the oxidation of the Si-Si bond in the silicon cluster model SiF₃-SiH₃ by aqueous H₂O₂/HCl (stepwise oxidation mechanism, with 3 additional explicit waters, etchant as a preformed complex at 1 M) was studied in PBE0-D3(BJ)/SMD//B3LYP-D4 (remark: this method missed its lab check), where its Gibbs energy barrier at 25 °C (largest rise from the reactants or any minimum reached first) equals 55.9 kJ/mol and its log10 of the Eyring rate per bond in s⁻¹ (25 °C, 1 mol/L of preassociated etchant) equals 3.0.
Mg on Hf's site near the interface of monoclinic HfO2(001) on amorphous SiO2 (distance from interface 2 into m-HfO₂: 1.2 Å, site bonded to 7 oxygen atoms) was studied in hybrid DFT (HSE06) (remark: one site in one model), where its net spin moment (charge state +1) equals 1 μB, its length of the Mg atom's shortest bond, to O (charge state +1) equals 2.005 Å, its intrinsic atomic orbital (IAO) charge of the Mg atom (charge state +1) equals 1.64 e and its largest Hirshfeld spin of one atom, on O (charge state +1) equals 0.85 μB.
Fe on Al's site in alpha-Al2O3 [R-3c] (charge +1, 2 unpaired electrons) was studied in hybrid DFT (HSE06), where its distance from Fe to O (the nearest O) equals 1.85 Å, its stretching force constant between Fe and O (the nearest O) equals 8.2 eV/Å², its distance from Fe to O (the 2nd nearest O) equals 1.86 Å, its stretching force constant between Fe and O (the 2nd nearest O) equals 6.0 eV/Å², its distance from Fe to O (the 3rd nearest O) equals 1.88 Å and its stretching force constant between Fe and O (the 3rd nearest O) equals 8.6 eV/Å².
an adatom of silicon on the C11b WSi₂(103) surface with a top layer of both silicon and tungsten (without surface reconstruction) was studied in RPBE + transition-state theory with r²SCAN vibrations (remark: the same calculation in r2SCAN missed its lab check on pure metals' adatoms; this ideal face wouldn't be stable in equilibrium), where its log10 of the defect's own diffusion coefficient in cm²/s at 300 °C (along [010]) equals -6.6.
Within DFT (r2SCAN), Pca2₁ ZrO₂ with 6.25% Nd on cation sites, compensated by vacancies on 1.56% of O sites (film orientation (111), biaxial strain +2%, one Zr₃₀Nd₂O₆₃ SQS, switching path: uniform, via Pbcm, oxygen through the cation planes) (remark: not checked against measurements) is found to have a switching barrier of 149.1 meV per formula unit, an energy of the reversed state relative to the start, with the dopants left in place of -0.8 meV per formula unit and a spontaneous polarization (half the charge switched along c) of 72.3 μC/cm².
Within rev-vdW-DF2, the reaction N2H4* → NH2NH* + H* on Ir(111) precovered with 2.9 PF3 per nm² (1.03 nm² cell) (remark: not checked against measurements) is found to have a reaction energy (each species adsorbed separately) of -0.20 eV.
Within harmonic transition-state theory on rev-vdW-DF2, the reaction Co(Me-amd)2* → Co(CH3NC(CH2)NCH3)(Me-amd)* + H* on Si-terminated CoSi2(111) precovered with 16.1 Si per nm² (1.49 nm² cell, Me-amd: N,N'-dimethylacetamidinate) (remark: this method missed its lab check on clean surfaces' barriers; may be too fast, as any rise to the separated fragments isn't counted) is found to have a log10 of the forward rate constant in s⁻¹ (200 °C) of -1.3, a log10 of the forward rate constant in s⁻¹ (300 °C) of 1.0, a log10 of the forward rate constant in s⁻¹ (400 °C) of 2.7 and a log10 of the reaction probability per collision from the gas (300 °C) of 0.0.
An ordered monolayer of the amine C4H11N (R-NH2 → RNH2*, R = butyl) on bare Pd(111) substrate (molecules packed at 3.81 per nm², 1 to a cell) was studied in rev-vdW-DF2 (remark: this kind of calculation missed its lab check; r2SCAN+rVV10's magnetism here may be an artefact; such tilts were far too large), where its tilt of the tails from the surface normal equals 61 degrees.
The reaction Si-O-H* + SiH3(NiPr2) → Si-O-SiH3* + HNiPr2 (next cycle's ligand exchange; following O-H* + SiCl4 → O-SiCl3* + HCl and then O-SiCl3* + H2O → O-SiCl2(OH)* + HCl and then O-SiCl2(OH)* + H2O → O-SiCl(OH)2* + HCl and then O-SiCl(OH)2* + H2O → O-Si(OH)3* + HCl; the grafted Si is bonded to one O of the surface) on α-cristobalite SiO2(101) with 4.9 single silanols per nm² (1.63 nm² cell) was studied in HSE06-D3(BJ)//r²SCAN+rVV10 with a ωB97M-V cluster correction (remark: not checked against measurements), where its adsorption energy before reaction (negative if bound) equals -0.90 eV and its reaction energy (from the separated reactants to the separated products) equals -0.65 eV.
An Al atom (bonded to 3 N, and to Ru of the surface) of intact adsorbed Al(NMe2)3 on Ru(0001)-(1×1)-H with H in all fcc hollows (at a coverage of 0.99/nm²) was studied in PBEsol ΔSCF on r²SCAN+rVV10 geometries (remark: its lab check passed, but had no case like this; its calibration, in a metal, may not carry over; a bond of the surface opens), where its core-level Al 2p3/2 binding energy (from the Fermi level, calibrated to one measured line) equals 72.73 eV.
W at the coincidence interface of Rh(111) with TiN(001) (most stable site, one solute atom per 1.00 nm², matched at 16:11 surface cells, rotated by 4.3°, TiN strained by 2.4% and -0.8%) was studied in DFT (r2SCAN) (remark: an idealized interface, with no sites tried inside the TiN), where its shortest W-Rh distance from the solute equals 2.61 Å, its Bader charge of the W solute equals 1.18 e, its Hirshfeld magnetic moment of the W solute equals 0.00 μB and its Voronoi volume of the W solute equals 13.8 Å³.
Within ωB97X-D3(BJ), the transition state of the gas-phase abstraction Ru(CH2CHCHCH2)(PhEt) + F → Ru(cyclo[C(CHCH3)CHCHCHCHCH])(CH2CHCHCH2) + HF (doublet path; PhEt: ethylbenzene) is found to have a magnitude of the imaginary frequency of 1285 cm-1, a Ru-F distance (additional bond between the two reactants) of 2.72 Å, a Ru-F Mayer bond order (additional bond between the two reactants) of 0.18, a total Hirshfeld charge on the first reactant's atoms of 0.35 e and a net spin population on the first reactant's atoms of 0.93.
the reaction Hf(cyclo[CCHCHCHCH])(CH3)2(Cp)* → Hf(CH3)2(Cp)* + cyclo[CCHCHCHCH]* on Hf/N-terminated HfN(100) was studied in harmonic transition-state theory on RPBE//rev-vdW-DF2 (remark: a much lower path may exist), where its log10 of the forward rate constant in s⁻¹ (200 °C) equals -7.6, its log10 of the forward rate constant in s⁻¹ (300 °C) equals -4.0, its log10 of the forward rate constant in s⁻¹ (400 °C) equals -1.5 and its log10 of the backward rate constant in s⁻¹ (300 °C, per site at unit coverages) equals -4.7.
Ga at an W site in a-W₃₉Si₂₃N₃₈ (averaged over sites) was studied in RPBE on r²SCAN geometries (remark: not checked against measurements; a learned potential made the glass; some hops don't start from their lowest state; sites were chosen for an easy hop of the host's atom), where its binding energy to a neighbouring W vacancy (positive if they attract) equals 0.26 eV.
Within DFT (r2SCAN), Co substituting for Al at the Σ5 (310)[001] symmetric tilt grain boundary in θ-CuAl2 (1.1 solute atoms per nm²) (remark: may include another fault beside the boundary) is found to have a shortest Co-Al distance of 2.30 Å, a shortest Co-Cu distance of 2.55 Å, a Bader charge of the Co solute of -2.66 e and an expansion normal to the boundary, relative to the clean one of -0.10 Å.
the first intermediate in the aqueous cleavage of the Si-O bond of SiF3-OSiH3 (a cluster model of SiO2) by OH⁻ (6 further explicit waters, etchant at 1 mol/L, associative path; at this point: adduct) was studied in ωB97M-V/SMD//B3LYP-D4, where its Si-O Wiberg bond order (bond to the leaving group) equals 0.65, its intrinsic atomic orbital charge on the central Si equals 1.99 e and its intrinsic atomic orbital charge on the leaving O equals -1.01 e.
Within rev-vdW-DF2, the reaction Al(EtCp)Cl2* → Al(EtCp)Cl* + Cl* on Al-terminated Ni2Al3(10-11) (remark: this method puts whole depositions too far uphill) is found to have a reaction energy (each species adsorbed separately) of -0.13 eV.
Within DFT (r2SCAN), an In atom (neighbours O at 2.11, 2.12, 2.14, 2.18 and 2.24 Å; nearest metal Zn at 3.13 Å; 2.67 Å from the defect) at interstitial H (charge +1; as a hydroxyl; nearest metals Zn at 2.4 Å, Zn at 2.4 Å, Zn at 2.4 Å, Zn at 2.6 Å and In at 2.7 Å) in amorphous In-Ga-Zn-O (In:Ga:Zn = 1:1:4) (remark: such values missed their lab check, which had only other elements; a learned potential made the glass; includes a lasting rearrangement of the glass) is found to have a quadrupole coupling C_Q of ¹¹⁵In of 276 MHz and a field-gradient asymmetry η of 0.30.
the reaction of B(CH₃)₃ with CH₃CH₂OH to form B(CH₃)₂(OCH₂CH₃) and CH₄ in the gas phase was studied in CCSD(T)//ωB97X-D3(BJ) (remark: the same calculation in ωB97M-V missed its lab check on activation energies), where its activation enthalpy at 298 K (from separated reactants, singlet path) equals 77.7 kJ/mol.
Within hybrid DFT (HSE06), a complex of substitutional copper on the zinc site and substitutional magnesium on the zinc site in ZnO (charge +1, spin 1, about C1 symmetry, nucleus: O with 1 Cu at 1.90 Å and 3 Zn at 2.04 to 2.05 Å, 1.9 Å from the atom with the most spin) is found to have a principal ¹⁷O hyperfine value (smallest in size) of 0.08 MHz, a principal ¹⁷O hyperfine value (middle in size) of -4.84 MHz, a principal ¹⁷O hyperfine value (largest in size) of -65.5 MHz and a core-polarization part of the isotropic ¹⁷O hyperfine coupling of 19.7 MHz.
One impact of a neutral 25 eV Ar atom on H/Si(100)-(2×1) at 1 ML, one H on every dimer atom, with 3.4 per nm² of the H exchanged for F (θi = 0°, b = 1.44 Å from F at +1.5 Å and 1.75 Å from Si at 0 Å relative to the top, T_slab = 0 K, depth positive below the host's top atom and negative above) was studied in r²SCAN molecular dynamics (remark: one trajectory, not a mean), where its gain in potential energy (at 284.9 fs) equals 9.65 eV and its gain in potential energy (at 325.4 fs) equals 9.45 eV.
Within r²SCAN with HSE06 band edges, substitutional arsenic on the oxygen site in trigonal YOF (remark: a charge may not be stable; this method missed its lab check on levels) is found to have a zero phonon line (hole capture at charge -1) of 3.38 eV, a relaxation energy (hole capture at charge -1) of 0.99 eV, a mean phonon energy (hole capture at charge -1) of 49 meV, a lower bound on the Huang Rhys factor (hole capture at charge -1) of 20.1, a classical barrier to nonradiative capture (hole capture at charge -1) of 1.44 eV and an emission width at 300 K (hole capture at charge -1) of 0.60 eV.
Within RPBE//rev-vdW-DF2, the reaction Al(CH₃)₃* → Al(CH₃)₂* + CH₃* on Al-terminated Al₃Ti(110) precovered with 3.6 N(CH₃)₂ per nm² (supercell area of 1.4 nm²) (remark: the layer rearranges into a higher form than its reference, and a lower one may exist; the barrier may be far too high, as the top wasn't joined to the reactant; no saddle, as the path falls straight to the products; further bonds break past the saddle) is found to have an energy of the proposed path's top relative to the gas-phase reactant of 1.93 eV.
Within DFT (r2SCAN), a Zn atom (bonded to 5 O; 3.95 Å from the defect) at an O vacancy holding one H (charge -1; as H on metal; the missing O was bonded to 1 In, 1 Ga and 2 Zn; nearest metals Ga at 1.5 Å, Zn at 1.9 Å, In at 2.0 Å, Zn at 2.7 Å and Zn at 2.8 Å) in amorphous In-Ga-Zn oxide (In:Ga:Zn = 5:1:6) (remark: such values missed their lab check; a learned potential made the glass; it may ionize in a larger cell; metals trap two of the electrons, and in HSE06 such forms are almost never as stable as charge +1) is found to have a quadrupole coupling C_Q of ⁶⁷Zn of 18.5 MHz and a field-gradient asymmetry η of 0.46.